## TiN(111), with a full layer of O in the places of the next N, after adsorbing 3.2 Cl per nm², cell area 0.93 nm²
r²SCAN+rVV10 results
remark: a rebuilt layer, which a real surface needn't reach; from a provisional projection
mean Cl-Ti ICOHP for added Cl bonded to 1 Ti: -5.12 eV
mean chlorine–titanium bond order (ICOBI) for added chlorine bound to 1 Ti: 1.05

## hydroxylated anatase TiO₂(001), with 4.7 terminal OH per nm², after replacing 0.8 OH per nm² by Cl, cell area 1.28 nm²
r²SCAN+rVV10 results
remark: a rebuilt layer, which a real surface needn't reach; from a provisional projection
mean Cl-Ti ICOHP for added Cl bonded to 1 Ti: -3.86 eV
mean chlorine–titanium bond order (ICOBI) for added chlorine bound to 1 Ti: 0.74